| formula | system | method | remark | magnitude of the vacuum-level offset between the two faces [eV] |
|---|---|---|---|---|
| a free-standing (100) film of 8 cation layers cut from tetragonal (P42/nmc) HfO2 | indexed on a 3.6 × 3.6 × 5.2 Å cell, with 1 HF taken up on each face per 37 Å² cell | r2SCAN on r2SCAN+rVV10 geometries | not checked against measurements; it may have no barrier to the lower form; sensitive to the arrangement of H; only metastable | 0.01 |